DFT results

| formula | case | functional | remark | r(O-H) [Å] | r(O-Si) [Å] | O(surface)-Hf(adsorbate) bond distance [Å] |
|---|---|---|---|---|---|---|
| α-cristobalite SiO$_{2}$(101) surface with 4.9 single silanol groups per nm² | surface O atom (bonded to H and Si, and to Hf of the adsorbate; level with the adsorbate-free surface's top heavy atom) beside the adsorbed product of the step O-Hf(NEtMe)3* + AcOH → O-Hf(NEtMe)2(OAc)* + HNEtMe (earlier: Hf(NEtMe)4 binds at O-H and loses NEtMe as HNEtMe), coverage 0.61 per nm² | r2SCAN+rVV10 | the product may have lower forms | 0.97 | 1.65 | 2.54 |